Calculated properties

1. CdGe$_4$N$_8$Zn$_3$ (No. 1): vdW-DF-C09 (remark: doubtful: it includes the strain energy of another functional's geometry) mixing enthalpy with respect to Pna21 ZnGeN$_2$ and Pna21 CdGeN$_2$ 15.18 meV atom⁻¹
2. Cd$_3$Ge$_4$N$_8$Zn (No. 1): vdW-DF-C09 (remark: doubtful: it includes the strain energy of another functional's geometry) mixing enthalpy with respect to Pna21 ZnGeN$_2$ and Pna21 CdGeN$_2$ 13.99 meV atom⁻¹